Computed values

1. CuBiOTe in P4/nmm, N substituting for O, 12.5% N: DFT-PBEsol near-Fermi-level density of states (DOS, window half-width ≈ 0.4 eV) 0.167 states/eV per atom
2. Cd2MnS3 in P3m1: hybrid DFT (HSE06) (remark: not the ground state) theoretical widest band gap in the vicinity of the Fermi level 1.818 eV, theoretical occupied-unoccupied gap 1.818 eV, maximum local spin moment 4.513 Bohr magnetons